Computed values

formula  symmetry  system  theory  remark  result
IrO6Sc2  P42/mnm  substitutional Yb on the Sc site, site fraction 1/8  MS-PBEl  doubtful: it includes the strain energy of another functional's geometry  substitution energy -0.2 eV
Li6O6U(10-11) surface  R-3m  slab thickness = 10.3 Å  DFT-HSE06  -  surface energy 0.5 J/m2
LaAg2O4  I41/a  neutral He interstitial, 28-atom cell, from the pure elements  DFT-HSE06  doubtful: it includes the strain energy of another functional's geometry  formation energy 2.2 eV
Fe2NiGa  F-43m  neutral Ga-on-Fe antisite (next to 4 Fe and 4 Ni), 32-atom cell  DFT-r2SCAN  -  density of states within about 0.4 eV of the Fermi level 0.529 states/eV per atom; spin polarisation near the Fermi level -27.93 %; net spin moment of the cell 38.03 μB; largest spin moment on one atom 2.805 μB
Ba5Mg(110) surface  P4/mmm  slab thickness = 6.1 Å  DFT-PBEsol  -  surface energy 0.4 J/m2
Hf2N5NbZr2  C2  substitutional W on the Zr site (site 1 of 2), site fraction 1/6  rev-vdW-DF2  doubtful: it includes the strain energy of another functional's geometry  substitution energy 3.5 eV
AlB2-type B2Mo  -  substitutional Ga on the Mo site, site fraction 1/8  DFT-PBEsol  -  substitution energy 2.9 eV
Sr2GaGeN  P21/m  -  AM05  doubtful: it includes the strain energy of another functional's geometry  formation energy -0.8 eV/atom
MgSSe5Zn5  Cm  neutral Se-site vacancy (site 5 of 5), 36-atom cell, μ_i = μ_i(pure element)  DFT-r2SCAN  -  formation energy 4.0 eV
Mo2S5TeW  P3m1  substitutional Se on the Te site, site fraction 1/7  r2SCAN+rVV10  -  substitution energy -1.1 eV
H2NiC2N4  Pnnm  Ga substituting for Ni, 1 in 4  optB88-vdW  -  net spin moment of the cell 5 μB; largest spin moment on one atom 1.361 μB
AsSe2  C2/m  S substituting for Se (site 3 of 4), 1 in 24  HSE06+D3(BJ)  doubtful: it includes the strain energy of another functional's geometry  substitution energy -0.1 eV
SbVZr(100) surface  I4/mmm  slab thickness = 8.0 Å  r2SCAN+D3(BJ)-ATM  -  surface energy 1.8 J/m2
AlCo2W  P4/mmm  substitutional Mo on the W site, site fraction 1/8  DFT-HSE06  -  density of states within about 0.4 eV of the Fermi level 0.229 states/eV per atom
CdP4Si2Zn  I-4  -  DFT-r2SCAN  -  lattice constant a 5.526 Å; lattice constant c 10.52 Å
GaHf3N  Cmcm  neutral Hf self-interstitial, 30 atoms/cell  DFT-PBEsol  -  density of states within about 0.4 eV of the Fermi level 0.488 states/eV per atom